HSE06 gives the (101) surface of CuInSn in P42/mmc (7.3 Å film) an E_vac − E_F of 4.1 eV.
rMS-RPBEl gives the (110) surface of Y2PtIn in P4/mmm (12.5 Å film) an E_vac − E_F of 3.2 eV.
HISS predicts that tetragonal Ag4Zn5Al(110) in No. 123 (d_slab = 3.9 Å) has an E_vac − E_F of 4.3 eV.
r2SCAN+SOC gives the (100) surface of MgPt5Pd2 in I4/mmm (5.8 Å film) an E_vac − E_F of 5.1 eV.
PBEsol gives orthorhombic IrCo4Al5(100) in No. 65 (d_slab = 8.1 Å) an E_vac − E_F of 5.0 eV.
WC gives tetragonal Ta4Rh5In(110) in No. 123 (d_slab = 4.1 Å) an E_vac − E_F of 4.1 eV.
LDA gives tetragonal CaPd4Sn2(101) in No. 140 (d_slab = 8.7 Å) an E_vac − E_F of 4.2 eV.
LDA predicts that tetragonal ordered NiGa0.8Al0.2(101) in No. 123 (d_slab = 8.5 Å) has an E_vac − E_F of 4.6 eV.
LDA predicts that tetragonal ScZrIn(100) in No. 107 (d_slab = 4.9 Å) has an E_vac − E_F of 3.0 eV.
HSE06 gives orthorhombic Au2Ag3(100) in No. 43 (d_slab = 9.7 Å) an E_vac − E_F of 4.7 eV.
PBEsol predicts that tetragonal Fe8Co(110) in No. 139 (d_slab = 11.9 Å) has an E_vac − E_F of 5.0 eV.
HSE06 predicts that orthorhombic Sr2LaF8(001) in No. 71 (d_slab = 6.1 Å) has an E_vac − E_F of 7.3 eV.
HSE06 gives the (110) surface of NbW in P4/nmm (11.2 Å film) an E_vac − E_F of 3.9 eV.
LDA predicts that the (100) surface of Y6In5Ga in Cmmm (7.8 Å film) has an E_vac − E_F of 4.0 eV.
HSEsol gives tetragonal Mg5Zn4(100) in No. 139 (d_slab = 17.5 Å) an E_vac − E_F of 3.6 eV.
PBEsol predicts that orthorhombic CaZnAl(100) in No. 44 (d_slab = 4.5 Å) has an E_vac − E_F of 3.5 eV.
r2SCAN gives tetragonal Mo5Pt4(110) in No. 139 (d_slab = 11.8 Å) an E_vac − E_F of 4.5 eV.
r2SCAN predicts that the (100) surface of LaCuAuGe2 in I-4m2 (10.7 Å film) has an E_vac − E_F of 4.0 eV.
TM predicts that orthorhombic TiPdAu2(100) in No. 59 (d_slab = 9.4 Å) has an E_vac − E_F of 4.9 eV.
HISS gives hexagonal Ta3Te4(0001) in No. 176 (d_slab = 7.1 Å) an E_vac − E_F of 4.9 eV.
PBEsol gives rhombohedral Sc2BiTe(11-20) in No. 166 (d_slab = 6.2 Å) an E_vac − E_F of 3.7 eV.
BEEF-vdW predicts that the (10-10) surface of Ti5In in P-62m (17.5 Å film) has an E_vac − E_F of 3.3 eV.
PBEsol gives bromine substituting for selenium (site 2 of 3) in a sheet of NiTa2Se6 (1 out of 18) (remark: doubtful) an E_vac − E_F of 4.9 eV.
LDA predicts that the (110) surface of TaAu5 in P4/mmm (8.2 Å film) has an E_vac − E_F of 4.9 eV.
HSE06 predicts that monoclinic V10Mo(100) in No. 12 (d_slab = 10.6 Å) has an E_vac − E_F of 3.6 eV.
BLYP predicts that tetragonal FePd3(100) in No. 139 (d_slab = 7.7 Å) has an E_vac − E_F of 4.4 eV.
PBEsol gives a (10-10) film of Ca3Mg3In2Ga (about 14 Å thick (on the ordered crystal's own axes), with Ba for the outermost Ca) an E_vac − E_F of 2.6 eV.
LDA predicts that tetragonal ordered Hf2Sn0.5Ge0.5(101) in No. 124 (d_slab = 8.4 Å) has an E_vac − E_F of 3.6 eV.
r2SCAN gives the (100) surface of HfCoSi in P4/nmm (7.4 Å film) an E_vac − E_F of 4.1 eV.
PBEsol predicts that the (110) surface of Nb6CP2 in C2/m (12.7 Å film) has an E_vac − E_F of 3.7 eV.
HSE06 predicts that hexagonal IrRhZn4Si2(11-20) in No. 187 (d_slab = 4.0 Å) has an E_vac − E_F of 4.7 eV.
HISS gives a (100) surface slab of SrPd2Sb2 (thickness ≈ 14 Å, Cu substituted for the outermost Pd) an E_vac − E_F of 4.1 eV.